barium oxyapatite (Ba10O25P6); DFT (r2SCAN); shear modulus 29 GPa; Young's modulus 75 GPa